Simulation summary

- ring-opening step cyclo[C(C)CHCHC(CC)CHCH]* -> CHCHC(CC)CHCHCC* on the Ru(0001) surface: RPBE//rev-vdW-DF2 (remark: not checked against measurements) Δ$_r$E for separately adsorbed species 0.62 eV